DFT results

According to r²SCAN+rVV10, BaSe(100) (Fm$\bar{3}$m) grown on MoS$_{2}$(0001) (R3m) has a work per unit area to separate the interface into two free surfaces of 0.39 J/m^2, a shortest distance across the interface of 3.39 Å and an interfacial dipole of -0.51 eV.

Experiment gives the interface of Ge with HfO2 a valence band offset of 3 eV (Ge's edge is the higher, MOCVD film, internal photoemission) and a conduction band offset of 2.2 eV (HfO2's edge is the higher, MBE film on nitridated Ge, internal photoemission). According to r²SCAN+rVV10 with HSE06 band edges, the HfO$_{2}$(111) (Fm$\bar{3}$m)/Ge(111) (Fd$\bar{3}$m) heterojunction has a band offset VBM(film) − VBM(substrate) of -3.44 eV and a band offset CBM(film) − CBM(substrate) of 1.32 eV.

According to r²SCAN+rVV10 with HSE06 band edges, the B$_{6}$As(10$\bar{1}$1) (R$\bar{3}$m)/NiSi$_{3}$P$_{4}$(102) (I$\bar{4}$2m) heterojunction has a band offset VBM(film) − VBM(substrate) of -1.16 eV and a band offset CBM(film) − CBM(substrate) of 1.31 eV.

At the r²SCAN+rVV10 level, the Re(0001)–Al$_{2}$O$_{3}$(100) (β-gallia structure) interface shows a metal–substrate distance of 2.55 Å.

According to r2SCAN, interfacial bismuth impurity on silicon lattice sites, Ti$_{5}$Si$_{3}$(10$\bar{1}$1) on Si(001) (0.56×10¹⁴/cm²) (remark: another sort of site lies lower; an idealized interface; this method failed its lab check) has an electron Schottky barrier height shift, doped minus undoped of 0.03 eV.

According to HSE06, the CuGaTe$_{2}$(110) (I$\bar{4}$2d)/CuInTe$_{2}$(110) (I$\bar{4}$2d) heterojunction has a band offset VBM(film) − VBM(substrate) of 0.03 eV.

According to r²SCAN+rVV10, the Ir(001)–YTaO$_{4}$(010) (M′-fergusonite type) interface has a metal–substrate distance of 1.99 Å.

According to r2SCAN, C49-TiSi$_{2}$(021)/Si(110):Sb_Si, interface site (1.19×10¹⁴/cm²) (remark: an idealized interface; this method failed its lab check) has a barrier height for electrons (Φ$_{B}$,n) of 0.28 eV and a p-type Schottky barrier height of 0.50 eV.

According to r²SCAN+rVV10, Mo$_{2}$N(100) (I4$_{1}$/amd) grown on TiGe$_{2}$(010) (Fddd) has a work per unit area to separate the interface into two free surfaces of 2.70 J/m^2, a shortest distance across the interface of 1.90 Å and a work function of the film minus that of the substrate of -0.55 eV.

According to HSE06+SOC, an Al0.9375In0.0625P/Ga0.75In0.25P heterostructure, (001) orientation, at the in-plane lattice constant of Ga0.75In0.25P has a band offset CBM(second layer) − CBM(first layer) of 0.559 eV, a band offset VBM(first layer) − VBM(second layer) of -0.500 eV, a calculated energy gap of the first layer of 2.122 eV and a calculated energy gap of the second layer of 2.181 eV.

According to HSE06+SOC, an In$_{0.125}$Al$_{0.1875}$Ga$_{0.6875}$Sb/InAs heterostructure, (110) orientation, at the in-plane lattice constant of InAs has a band offset CBM(second layer) − CBM(first layer) of -1.067 eV, a band offset VBM(first layer) − VBM(second layer) of 0.617 eV, a calculated energy gap of the first layer of 0.749 eV and a calculated energy gap of the second layer of 0.300 eV.

At the r²SCAN+rVV10 level, RhTe(10$\bar{1}$0) (P6$_{3}$/mmc) grown on CoSi$_{2}$(111) (Fm$\bar{3}$m) shows a work per unit area to separate the interface into two free surfaces of 1.82 J/m^2, a shortest distance across the interface of 2.29 Å and a work function of the film minus that of the substrate of -0.42 eV.

At the r²SCAN with HSE06 band edges level, β-Ga$_{2}$O$_{3}$(100) with an IrGe overlayer (remark: this method failed its lab check) shows an n-type SBH of 0.40 eV and a p-type SBH of 3.78 eV.

According to r²SCAN+rVV10, Al$_{2}$O$_{3}$(100) (C2/m) grown on Ru(10$\bar{1}$0) (P6$_{3}$/mmc) (remark: an idealized interface; this method failed its lab check) has a relaxed-ion inverse interface capacitance of -0.2 m²/F and a static EOT adder with relaxed ions of -0.1 Å.

At the r²SCAN with HSE06 band edges level, NbPtSi on SiGe(110) (remark: this method failed its lab check) shows an n-type SBH of 0.84 eV and a p-type SBH of 0.19 eV.

According to r²SCAN+rVV10 with HSE06 band edges, the SrZn$_{2}$P$_{2}$(0001) (P$\bar{3}$m1)/Na$_{2}$HgO$_{2}$(001) (I4/mmm) heterojunction has a band offset VBM(film) − VBM(substrate) of 1.96 eV and a band offset CBM(film) − CBM(substrate) of 0.61 eV.

Experimentally, Ni on Ga2O3 (β) has a Schottky barrier for electrons of 1.1 eV (2.8e+17 carriers per cm³, n-type, H3PO4 etched, ideality factor 1.05, I-V and C-V). At the r²SCAN with HSE06 band edges level, β-Ga$_{2}$O$_{3}$(100) with a Ni overlayer (remark: this method failed its lab check) shows an n-type SBH of 0.49 eV and a p-type SBH of 3.70 eV.

According to a dielectric-dependent hybrid+SOC, a Sr0.5Pb0.5Sn0.25Ge0.75O3/SrGe0.75Hf0.25O3 heterostructure, (001) orientation, at the in-plane lattice constant of SrGe0.75Hf0.25O3 has a band offset VBM(first layer) − VBM(second layer) of 0.775 eV, a calculated energy gap of the first layer of 1.961 eV and a calculated energy gap of the second layer of 4.681 eV.

At the r²SCAN+rVV10 level, F-43m CdSe(110) on R-3m KPrTe2(10-11) shows a work per unit area to separate the interface into two free surfaces of 0.35 J/m^2, a shortest distance across the interface of 2.83 Å and an interfacial dipole of 1.01 eV.

According to r²SCAN+rVV10 with HSE06 band edges, the CaCrO$_{4}$(101) (I4$_{1}$/amd)/InP(100) (F$\bar{4}$3m) heterojunction has a band offset VBM(film) − VBM(substrate) of -3.06 eV and a band offset CBM(film) − CBM(substrate) of -0.88 eV.

According to r²SCAN+rVV10, RbHoO$_{2}$(10$\bar{1}$4) (R$\bar{3}$m) grown on SiO$_{2}$(110) (I$\bar{4}$2d) has a shortest distance across the interface of 1.60 Å.

At the HSE06 level, the ZnTe(110) (F$\bar{4}$3m)/InGaSb$_{2}$(100) (P$\bar{4}$m2) [zincblende (110)] heterojunction, coincidence cell 3 (remark: this method missed its lab check) shows a band offset VBM(film) − VBM(substrate) of -0.82 eV and a band offset CBM(film) − CBM(substrate) of 1.10 eV.

At the r²SCAN+rVV10 level, the 2D heterostructure Sb$_{2}$Te$_{2}$Se/In2Se3-tet shows an interlayer binding energy of 13.67 meV/Å², a d$_{int}$ of 3.543 Å and an interfacial dipole of -0.102 eV.

According to r²SCAN with HSE06 band edges, Ta3Sn on F-terminated diamond(111) (remark: this method failed its lab check) has an n-type SBH of 0.84 eV and a p-type SBH of 4.45 eV.

According to r²SCAN with HSE06 band edges, a crystalline Ti$_{3}$AlN$_{4}$/a-Al$_{2}$O$_{3}$ gate stack, with 4.5 O/nm² at the interface (remark: a learned potential made the glass; doubtful) has a p-type SBH of 3.21 eV.

According to r²SCAN+rVV10, Zr$_{9}$S$_{2}$(001) (I4$_{1}$/amd) grown on CdZnTe$_{2}$(001) (P$\bar{4}$m2) [zincblende (100)] (remark: this method failed a lab check: work of separation) has a work per unit area to separate the interface into two free surfaces of 2.46 J/m^2.

According to r²SCAN+rVV10, ZrNCl monolayer contacted by TaC(100) has a work per unit area to rigidly separate the interface of 0.672 J/m^2, an interlayer spacing at the contact of 2.905 Å, a WF of the contact of 3.642 eV and an E$_{vac}$(with sheet) − E$_{vac}$(without sheet) of 1.006 eV.

According to r²SCAN+rVV10 with HSE06 band edges, the Ru(0001)–BaO-terminated BaZrO$_{3}$(001) (cubic perovskite type) interface has an n-type SBH of 2.50 eV.

At the r²SCAN+rVV10 level, the 2D heterostructure TiNBr/ZrNBr shows an interlayer binding energy of 12.12 meV/Å², a d$_{int}$ of 3.472 Å and an interfacial dipole of 0.017 eV.

Experiment gives Pd on Ga2O3 (β) a Schottky barrier for electrons of 1.28 eV (single crystal, (010) face, 300 K, C-V). According to r²SCAN+rVV10 with HSE06 band edges, Pd(001) on Ga2O3(100) (β-gallia structure) has an n-type SBH of 0.91 eV.

At the r²SCAN+rVV10 level, Fe(110) (Im$\bar{3}$m) grown on Si$_{3}$N$_{4}$(10$\bar{1}$0) (P31c) (remark: this method failed a lab check: work of separation) shows a work per unit area to separate the interface into two free surfaces of 2.98 J/m^2.

According to r²SCAN+rVV10 with HSE06 band edges, CdS(10$\bar{1}$0) (P6$_{3}$mc) contacted by ThP(100) (Fm$\bar{3}$m) (remark: this method failed a lab check: a barrier's change between two metals on one substrate) has an n-type SBH of 0.13 eV and a p-type SBH of 2.06 eV.